At the MGGAC level, LiLa2AuO2Se2 (P-4m2) shows a hole effective mass (harmonic mean over directions) of 0.656 mₑ.

According to TM, NiCu2In (P4/mmm) (in the unit cell of NiCu2Al) has an electronic density of states near the Fermi level (within about 0.2 eV) of 0.425 states/eV per atom, an avg. Fermi velocity vF of 6.471 10⁵ m/s and a maximum atom-resolved spin moment of 0.000 μB.